Calculated properties

Sc2InAlN4 (scandium indium aluminum nitride) (R-3m, #166), ordered R-3m structure with 20% unlike-atom pairs / PBE / atomic volume 11.2 Å3/atom
ordered Sn0.25Si0.75 (P-4m2, #115), lattice fixed to that of Si3Ge / PBE / lowest q = 0 optical phonon frequency ν_opt (minus sign if imaginary) 58.49 cm⁻¹
Au7Ag3Sn2Bi3 intermetallic (P3m1, #156) / PBE / D_calc 11.94 g/cm³ / average distance from each atom to its closest neighbor 2.869 Å / lattice parameter along the a axis 4.641 Å / lattice parameter c 19.14 Å / mean first-shell distance ⟨R⟩ for the Ag site 3.043 Å
Ga5P3As2 (I-4m2) / PBEsol+D3(BJ) / atomic volume 20.9 Å3/atom
Ga2CS (P3m1, #156), +3% (0001) biaxial strain / LDA (remark: without LO-TO splitting) / highest Γ-point phonon frequency 640 cm⁻¹
Pb2SnTiO6 (lead tin titanium oxide) (P4mm, #99) / PBE / atomic volume 13.8 Å3/atom
InGaZnO4 (IGZO) (R3m, #160), under biaxial strain of +1.6% in the (0001) plane, other dimensions fixed / r²SCAN+rVV10 / theoretical band gap 1.65 eV [experiment: unstrained InGaZnO4 (R-3m): band gap 3.5 eV (single crystal)]
IrCu intermetallic (R-3m, #166) / PBEsol / E_f 0.11 eV atom⁻¹
CdMgSSe (P3m1, #156), +1% (11-20) biaxial strain / B3LYP / theoretical band gap 2.50 eV
Rb2AgBiCl6 (rubidium silver bismuth chloride) (P4/mmm, #123), at 8 GPa / PBE / (V − V0)/V0 -20.51 %
AlB2-type niobium diboride (P6/mmm, #191), +1% axial strain in the [0001] direction / r²SCAN (remark: without LO-TO splitting) / highest Γ-point phonon frequency 808 cm⁻¹
InB3P4 (P-43m, #215), +1.6% axial strain in the [111] direction / PBE / lattice parameter along the a axis 4.947 Å / D_calc 3.720 g/cm³ / average distance from each atom to its closest neighbor 2.107 Å / shortest In–X distance (X in the first shell) 2.368 Å / distance from indium to the furthest atom in its first coordination sphere 2.372 Å / mean strain normal to the load axis -0.306 %
CsCl-type cesium hydride (Pm-3m, #221) / HSE06 / theoretical minimum direct energy gap 3.711 eV [experiment: CsH (Fm-3m): band gap 4.4 eV (at zero pressure)]
AlB2N3 (C2/m, #12), at 0.5 GPa / r²SCAN+rVV10 / theoretical minimum direct energy gap 3.463 eV
SnMgO2 (tin magnesium oxide), atomically thin sheet / PBE+D3 / theoretical band gap 2.78 eV
HfNb intermetallic (P21/m, #11) / PET-OMat-S (machine-learned potential) / Hill-averaged shear modulus GH 28.09 GPa / Hill-averaged Young's modulus 78.02 GPa / Voigt-Reuss-Hill Poisson ratio ν_VRH 0.389 / longitudinal sound velocity vl (polycrystalline) 3.720 km s⁻¹ / aggregate shear-wave velocity VS 1.588 km s⁻¹ / Debye temperature (elastic) 196.1 K